| Formula | Space group | Method | Result |
|---|---|---|---|
| K3SrNp2O9 | P3m1 | r²SCAN+U | total spin magnetization with SOC 0.94 μB per formula unit |
| La3TeO6Cl3 | P63/m | r²SCAN | number of 5p electrons per tellurium atom in filled states 1.3; occupied Te 5p band center relative to the valence band maximum -4.87 eV; number of 3p electrons per chlorine atom in filled states 5.4; occupied Cl 3p band center relative to the valence band maximum -1.56 eV; number of 2p electrons per oxygen atom in filled states 4.8; occupied O 2p band center relative to the valence band maximum -1.83 eV |
| PbAc2Br8 | C2/m | r²SCAN+rVV10 | electron effective mass m* (in-plane) 1.1 m0; m_e* (DOS) 1.9 m0; N_C (300 K) 6.6e+19 cm^-3; spacing of the two lowest CBs 0.47 eV; effective hole mass 4.2 m0; in-plane hole effective mass 3.1 m0 |
| NdPtSi | I41md | r²SCAN | imaginary part of the dielectric constant due to interband transitions at 3 eV 7.7; imaginary part of the dielectric constant due to interband transitions at 5 eV 9.2 |